First-principles data

C at the Cu(111)/W(110) coincidence interface, one solute atom per 1.11 nm², matched at 10:8 surface cells, rotated by 5.3°, W strained by -0.3% and -2.3% by DFT-PBEsol (remark: not checked against measurements; an idealized interface, with no sites tried inside the W) => segregation energy from an interstitial site in bulk Cu (negative if bound) (most stable site) -1.86 eV
B at the coincidence interface of Cu(111) with Ta-terminated trigonal Ta2N(0001), one solute atom per 0.72 nm², matched at 13:9 surface cells, rotated by 13.9°, Ta2N strained by -1.2% and -1.2% by DFT-PBEsol (remark: not checked against measurements; an idealized interface, with no sites tried inside the Ta2N) => segregation energy from an interstitial site in bulk Cu (negative if bound) (most stable site) -1.51 eV